The (0001) surface of Ti3AsSe3 (P63/m) (8.8 Å film) was studied in PBEsol, where its electron work function equals 4.5 eV.
Within optB88-vdW, a (001) film of WAl (about 12 Å thick ({100} on the underlying cubic axes), with Si for the outermost Al) is found to have an electron work function of 4.5 eV.
Within LDA, a two-dimensional crystal of NbFe2Te3 (P2_1/m) (1-layer) is found to have an electron work function of 4.6 eV.
A neutral sulfur vacancy defect (Vac_S) in a sheet of NiTeS (36-atom host supercell) was studied in r2SCAN (remark: doubtful), where its electron work function equals 4.5 eV.
The (110) surface of Zr8N2O3 (C2/m) (16.4 Å film) was studied in PBEsol, where its electron work function equals 3.2 eV.
SrAu2ZnGa(100) (I-4m2) (film thickness 6.4 Å) was studied in PBEsol, where its electron work function equals 3.6 eV.
Within HSE06, BeSiSb2(110) (I-42d) (film thickness 6.1 Å) (remark: doubtful) is found to have an electron work function of 5.1 eV.
α-diniobium carbide(010) (Pnma) (film thickness 7.7 Å) was studied in PBEsol, where its electron work function equals 3.5 eV.
The (110) surface of LuNiAl2 (Cmcm) (11.1 Å film) was studied in v2-sregTM, where its electron work function equals 4.6 eV.
The (100) surface of Ta4Mn (I4/m) (10.8 Å film) was studied in HSE06, where its electron work function equals 4.0 eV.
Within r2SCAN, BaPd8P2(001) (C2/m) (film thickness 22.5 Å) is found to have an electron work function of 4.7 eV.
MgIn2(010) (Cm) (film thickness 8.4 Å) was studied in r2SCAN, where its electron work function equals 3.6 eV.